## Zr5FeRh2 [Pbam]
DFT (r2SCAN) results
unscreened plasma energy of free electrons: 2.25 eV
least unscreened plasma energy over polarisations: 1.91 eV
lowest plasmon: 15.23 eV
sunlight absorbed by an opaque piece: 41 %
daylight through a 10 nm film: 18 %
width of hyperbolic range: 0.00 eV

## NiRh2ZnC [P4/mmm]
DFT (r2SCAN) results
unscreened plasma energy of free electrons: 2.22 eV
least unscreened plasma energy over polarisations: 2.05 eV
lowest plasmon: 16.24 eV
plasmonic quality −ε1/ε2 at 633 nm: 0.17
sunlight absorbed by an opaque piece: 41 %
daylight through a 10 nm film: 24 %

## Al₆BaSr₂ [P6/mmm, No. 191]
DFT (r2SCAN) results
unscreened plasma energy of free electrons: 2.81 eV
least unscreened plasma energy over polarisations: 2.05 eV
lowest plasmon: 10.77 eV
sunlight absorbed by an opaque piece: 52 %
daylight through a 10 nm film: 46 %
width of hyperbolic range: 0.00 eV

## Al₃Si₄Sr₂ [Cmce, No. 64]
DFT (r2SCAN) results
unscreened plasma energy of free electrons: 3.51 eV
least unscreened plasma energy over polarisations: 2.04 eV
lowest plasmon: 14.33 eV
sunlight absorbed by an opaque piece: 39 %
daylight through a 10 nm film: 16 %
width of hyperbolic range: 0.28 eV

## AsSnSr [P4/nmm, No. 129]
r2SCAN+rVV10 results
unscreened plasma energy of free electrons: 4.04 eV
least unscreened plasma energy over polarisations: 1.96 eV
lowest plasmon: 12.55 eV
sunlight absorbed by an opaque piece: 55 %
daylight through a 10 nm film: 42 %
width of hyperbolic range: 0.42 eV

## Fe3Rh [Immm]
DFT (r2SCAN) results
unscreened plasma energy of free electrons: 5.76 eV
least unscreened plasma energy over polarisations: 5.47 eV
lowest plasmon: 8.79 eV
plasmonic quality −ε1/ε2 at 633 nm: 0.06
sunlight absorbed by an opaque piece: 38 %
daylight through a 10 nm film: 22 %

## InRh₂Sn [P4/mmm, No. 123]
DFT (r2SCAN) results
unscreened plasma energy of free electrons: 5.87 eV
least unscreened plasma energy over polarisations: 4.86 eV
lowest plasmon: 15.97 eV
sunlight absorbed by an opaque piece: 44 %
daylight through a 10 nm film: 27 %
width of hyperbolic range: 0.00 eV

## YSc5Zn6 [Immm]
DFT (r2SCAN) results
unscreened plasma energy of free electrons: 3.95 eV
least unscreened plasma energy over polarisations: 3.45 eV
lowest plasmon: 13.26 eV
sunlight absorbed by an opaque piece: 48 %
daylight through a 10 nm film: 29 %
width of hyperbolic range: 0.00 eV

## Pd₅Sn₂Y [Immm, No. 71]
DFT (r2SCAN) results
unscreened plasma energy of free electrons: 4.26 eV
least unscreened plasma energy over polarisations: 2.94 eV
lowest plasmon: 11.10 eV
sunlight absorbed by an opaque piece: 42 %
daylight through a 10 nm film: 28 %
width of hyperbolic range: 0.00 eV

## VWRu [P4/nmm]
DFT (r2SCAN) results
unscreened plasma energy of free electrons: 4.68 eV
least unscreened plasma energy over polarisations: 4.09 eV
lowest plasmon: 13.03 eV
plasmonic quality −ε1/ε2 at 633 nm: 0.15
sunlight absorbed by an opaque piece: 33 %
daylight through a 10 nm film: 11 %

## CaMg2Al9 [R-3m]
DFT (r2SCAN) results
unscreened plasma energy of free electrons: 6.20 eV
least unscreened plasma energy over polarisations: 5.94 eV
lowest plasmon: 14.03 eV
plasmonic quality −ε1/ε2 at 633 nm: 0.95
sunlight absorbed by an opaque piece: 19 %
daylight through a 10 nm film: 13 %

## Ca₂GeNi₃ [R-3m, No. 166]
DFT (r2SCAN) results
unscreened plasma energy of free electrons: 4.28 eV
least unscreened plasma energy over polarisations: 3.48 eV
lowest plasmon: 12.27 eV
plasmonic quality −ε1/ε2 at 633 nm: 0.78
sunlight absorbed by an opaque piece: 36 %
daylight through a 10 nm film: 41 %

## Ba₂La₄N₂Sb₃ [I4/mmm, No. 139]
r2SCAN+rVV10 results
unscreened plasma energy of free electrons: 1.71 eV
least unscreened plasma energy over polarisations: 0.39 eV
lowest plasmon: 10.70 eV
sunlight absorbed by an opaque piece: 68 %
daylight through a 10 nm film: 51 %
width of hyperbolic range: 0.15 eV

## MgPd₃Sn₄Sr₂ [P-4m2, No. 115]
DFT (r2SCAN) results
unscreened plasma energy of free electrons: 4.85 eV
least unscreened plasma energy over polarisations: 3.92 eV
lowest plasmon: 11.99 eV
plasmonic quality −ε1/ε2 at 633 nm: 1.1
sunlight absorbed by an opaque piece: 36 %
daylight through a 10 nm film: 50 %

## BS₂Zr₃ [C2/m, No. 12]
DFT (r2SCAN) results
unscreened plasma energy of free electrons: 2.60 eV
least unscreened plasma energy over polarisations: 1.83 eV
lowest plasmon: 19.83 eV
sunlight absorbed by an opaque piece: 49 %
daylight through a 10 nm film: 34 %
width of hyperbolic range: 0.00 eV

## HfZr2AgN [P4/mmm]
DFT (r2SCAN) results
unscreened plasma energy of free electrons: 4.03 eV
least unscreened plasma energy over polarisations: 3.84 eV
lowest plasmon: 15.36 eV
sunlight absorbed by an opaque piece: 48 %
daylight through a 10 nm film: 24 %
width of hyperbolic range: 0.00 eV

## C₃Hf₅Sn₂ [R-3m, No. 166]
DFT (r2SCAN) results
unscreened plasma energy of free electrons: 4.75 eV
least unscreened plasma energy over polarisations: 3.09 eV
lowest plasmon: 19.01 eV
sunlight absorbed by an opaque piece: 46 %
daylight through a 10 nm film: 27 %
width of hyperbolic range: 0.00 eV

## Nb₃Si₂ [P4/mbm, No. 127]
DFT (r2SCAN) results
unscreened plasma energy of free electrons: 4.07 eV
least unscreened plasma energy over polarisations: 3.04 eV
lowest plasmon: 20.56 eV
plasmonic quality −ε1/ε2 at 633 nm: 0.00
sunlight absorbed by an opaque piece: 43 %
daylight through a 10 nm film: 24 %

## N₃Sc₄Zn [P6₃/mmc, No. 194]
DFT (r2SCAN) results
unscreened plasma energy of free electrons: 3.05 eV
least unscreened plasma energy over polarisations: 1.25 eV
lowest plasmon: 1.92 eV
width of clear window above plasmon: 0.00 eV
plasmonic quality −ε1/ε2 at 633 nm: 0.07
sunlight absorbed by an opaque piece: 52 %

## TbAl4 [Imma]
DFT (r2SCAN) results
unscreened plasma energy of free electrons: 4.07 eV
least unscreened plasma energy over polarisations: 3.28 eV
lowest plasmon: 14.96 eV
plasmonic quality −ε1/ε2 at 633 nm: 0.18
sunlight absorbed by an opaque piece: 33 %
daylight through a 10 nm film: 12 %

## Fe2P-type GePt₂
DFT (r2SCAN) results
unscreened plasma energy of free electrons: 4.29 eV
least unscreened plasma energy over polarisations: 3.80 eV
lowest plasmon: 15.52 eV
sunlight absorbed by an opaque piece: 44 %
daylight through a 10 nm film: 16 %
width of hyperbolic range: 0.19 eV

## NiP₂Zr [P4/nmm, No. 129]
DFT (r2SCAN) results
unscreened plasma energy of free electrons: 3.91 eV
least unscreened plasma energy over polarisations: 2.25 eV
lowest plasmon: 20.18 eV
plasmonic quality −ε1/ε2 at 633 nm: 0.02
sunlight absorbed by an opaque piece: 40 %
daylight through a 10 nm film: 21 %

## Bi₄CaIn₃ [C2/m, No. 12]
r2SCAN+rVV10 results
unscreened plasma energy of free electrons: 5.77 eV
least unscreened plasma energy over polarisations: 4.21 eV
lowest plasmon: 11.96 eV
plasmonic quality −ε1/ε2 at 633 nm: 0.58
sunlight absorbed by an opaque piece: 25 %
daylight through a 10 nm film: 14 %

## Au₂MgZn₄ [R-3m, No. 166]
DFT (r2SCAN) results
unscreened plasma energy of free electrons: 7.78 eV
least unscreened plasma energy over polarisations: 5.98 eV
lowest plasmon: 10.23 eV
plasmonic quality −ε1/ε2 at 633 nm: 1.4
sunlight absorbed by an opaque piece: 21 %
daylight through a 10 nm film: 35 %

## CaCu₄Ni₂ [I4/mmm, No. 139]
DFT (r2SCAN) results
unscreened plasma energy of free electrons: 4.12 eV
least unscreened plasma energy over polarisations: 3.54 eV
lowest plasmon: 8.22 eV
plasmonic quality −ε1/ε2 at 633 nm: 0.24
sunlight absorbed by an opaque piece: 37 %
daylight through a 10 nm film: 25 %

## Bi₂HfIn [R-3m, No. 166]
r2SCAN+rVV10 results
unscreened plasma energy of free electrons: 5.90 eV
least unscreened plasma energy over polarisations: 1.33 eV
lowest plasmon: 14.25 eV
plasmonic quality −ε1/ε2 at 633 nm: 0.23
sunlight absorbed by an opaque piece: 35 %
daylight through a 10 nm film: 19 %

## Hf₂InZr [I4/mmm, No. 139]
DFT (r2SCAN) results
unscreened plasma energy of free electrons: 3.52 eV
least unscreened plasma energy over polarisations: 2.09 eV
lowest plasmon: 16.05 eV
sunlight absorbed by an opaque piece: 42 %
daylight through a 10 nm film: 20 %
width of hyperbolic range: 0.00 eV

## C₂Nb₄SZn [P-6m2, No. 187]
DFT (r2SCAN) results
unscreened plasma energy of free electrons: 4.00 eV
least unscreened plasma energy over polarisations: 3.63 eV
lowest plasmon: 21.35 eV
plasmonic quality −ε1/ε2 at 633 nm: 0.24
sunlight absorbed by an opaque piece: 41 %
daylight through a 10 nm film: 28 %

## ScCmO₄ [P4/mmm, No. 123]
DFT (r2SCAN) results
unscreened plasma energy of free electrons: 2.78 eV
least unscreened plasma energy over polarisations: 2.63 eV
lowest plasmon: 8.28 eV
sunlight absorbed by an opaque piece: 69 %
daylight through a 10 nm film: 64 %
width of hyperbolic range: 0.00 eV

## AlPt₅Si [P4/mmm, No. 123]
DFT (r2SCAN) results
unscreened plasma energy of free electrons: 4.50 eV
least unscreened plasma energy over polarisations: 4.37 eV
lowest plasmon: 18.60 eV
plasmonic quality −ε1/ε2 at 633 nm: 0.10
sunlight absorbed by an opaque piece: 40 %
daylight through a 10 nm film: 16 %

## Fe₂Ge₂Mn₂TaV [P-4m2, No. 115]
DFT (r2SCAN) results
unscreened plasma energy of free electrons: 2.44 eV
least unscreened plasma energy over polarisations: 2.22 eV
lowest plasmon: 19.23 eV
sunlight absorbed by an opaque piece: 43 %
daylight through a 10 nm film: 18 %
width of hyperbolic range: 0.00 eV

## B₄LuRh₄ [I4₁/acd, No. 142]
DFT (r2SCAN) results
unscreened plasma energy of free electrons: 2.35 eV
least unscreened plasma energy over polarisations: 2.25 eV
lowest plasmon: 21.51 eV
sunlight absorbed by an opaque piece: 44 %
daylight through a 10 nm film: 21 %
width of hyperbolic range: 0.00 eV